At the r2SCAN meta-GGA level, Y₃As₂Bi [P3̄m1, #164] shows a lattice parameter along the a axis of 4.207 Å, a unit-cell parameter c of 20.97 Å, a density of 6.464 g cm⁻³ and a ⟨d_NN⟩ of 2.955 Å.
At the HSE06 hybrid DFT level, Ba₂NaO₆At [Fm3̄m, #225] shows a lattice parameter along the a axis of 8.495 Å, a density of 6.539 g cm⁻³, a ⟨d_NN⟩ of 2.204 Å, a minimum first-shell distance around O of 1.962 Å and a longest O bond length in the first coordination shell of 1.962 Å.
At the r2SCAN meta-GGA level, HgZn₅Ni₈Ge₂ [Cmmm, #65] (+2.4% biaxial strain in the (001) plane) shows a lattice parameter along the a axis of 6.601 Å, a lattice parameter b of 11.15 Å, a unit-cell parameter c of 5.401 Å, a density of 9.542 g cm⁻³, a ⟨d_NN⟩ of 2.496 Å and a minimum first-shell distance around Ni of 2.464 Å.
At the DFT (PBEsol) level, ZrWCoSi2 [I-4m2] (+3% biaxial strain in the (001) plane) shows a lattice parameter along the a axis of 3.844 Å, a unit-cell parameter c of 10.37 Å, a density of 8.455 g cm⁻³, a ⟨d_NN⟩ of 2.471 Å, a minimum first-shell distance around Zr of 2.951 Å and a longest Zr bond length in the first coordination shell of 2.951 Å.
At the r2SCAN meta-GGA level, Ni₆VTa [Pmm2, #25] (+1.2% biaxial strain in the (010) plane) shows a lattice parameter along the a axis of 4.189 Å, a lattice parameter b of 4.969 Å, a unit-cell parameter c of 4.480 Å, a density of 10.40 g cm⁻³, a ⟨d_NN⟩ of 2.451 Å and a minimum first-shell distance around Ni of 2.413 Å.
According to r2SCAN meta-GGA, high-pressure clinoenstatite (magnesium metasilicate) (-1% biaxial strain in the (100) plane) has a lattice parameter along the a axis of 9.395 Å, a lattice parameter b of 8.711 Å, a unit-cell parameter c of 4.937 Å, a density of 3.370 g cm⁻³, a ⟨d_NN⟩ of 1.695 Å and a minimum first-shell distance around Mg of 1.994 Å. In experiments on unstrained MgSiO3 (enstatite, Pbca), the density is 3.209 g/cm³ (298 K, specific gravity).
At the HSE06 hybrid DFT level, RbCs₃S₂ [P4̄m2, #115] shows a lattice parameter along the a axis of 5.713 Å, a unit-cell parameter c of 8.079 Å, a density of 3.452 g cm⁻³ and a ⟨d_NN⟩ of 3.490 Å.
According to DFT (PBEsol), SmCo2P2 [I4/mmm] (+0.8% uniaxial strain along [001]) has a lattice parameter along the a axis of 3.795 Å, a unit-cell parameter c of 9.700 Å, a density of 7.848 g cm⁻³, a ⟨d_NN⟩ of 2.367 Å, a minimum first-shell distance around Sm of 2.974 Å and a longest Sm bond length in the first coordination shell of 3.079 Å.
According to DFT (PBEsol), thallium arsenic selenide [R3m, #160] (+0.75% uniaxial strain along [1-100]) has a lattice parameter along the a axis of 9.839 Å, a unit-cell parameter c of 7.021 Å, a density of 7.860 g cm⁻³, a ⟨d_NN⟩ of 2.718 Å, a minimum first-shell distance around Se of 2.415 Å and a longest Se bond length in the first coordination shell of 2.416 Å. Experimentally, unstrained Tl3AsSe3 (R3m) has a = 9.8, c = 7.08 Å and a density of 7.83 g/cm³.
According to r2SCAN meta-GGA, Sc₄P₂SbAsO₁₆ [Immm, #71] has a lattice parameter along the a axis of 6.362 Å, a lattice parameter b of 6.678 Å, a unit-cell parameter c of 11.72 Å, a density of 4.633 g cm⁻³, a ⟨d_NN⟩ of 1.811 Å and a minimum first-shell distance around Sb of 1.895 Å.
According to r2SCAN meta-GGA, SrSiS₃ [Pm3̄m, #221] has a lattice parameter along the a axis of 4.655 Å, a density of 3.487 g cm⁻³ and a ⟨d_NN⟩ of 2.520 Å.
At the r2SCAN meta-GGA level, Sn₄PbSe₅ [C2/m, #12] (+1.2% biaxial strain in the (001) plane) shows a lattice parameter along the a axis of 14.36 Å, a lattice parameter b of 4.330 Å, a unit-cell parameter c of 10.39 Å, a density of 6.356 g cm⁻³, a ⟨d_NN⟩ of 3.011 Å and a minimum first-shell distance around Pb of 3.068 Å.